Calculated properties

Formula, Symmetry, System, Functional, Result
rhombohedral ordered Sn0.4Si0.6C, R3m, -, HSE06@PBE, calculated largest gap near E_F 1.608 eV; calculated E_LUMO − E_HOMO 1.608 eV
(10-10) trigonal Li3LaBi2 surface, P-3m1, film thickness 16.2 Å, DFT (PBEsol), surface formation energy 0.90 J m-2
tetragonal Mo2CuAl5, P4/mmm, -, r2SCAN meta-GGA, lattice parameter a 3.756 Å; lattice constant c 8.215 Å
(0001) A-type Eu2O3 surface, P-3m1, film thickness 11.9 Å, DFT (PBE), "near-Fermi-level density of states (DOS, window half-width ≈ 0.2 eV) 1.547 states/eV per atom; spin polarization around the Fermi energy 100 %; largest local spin magnetic moment μ_spin 6.089 Bohr magnetons"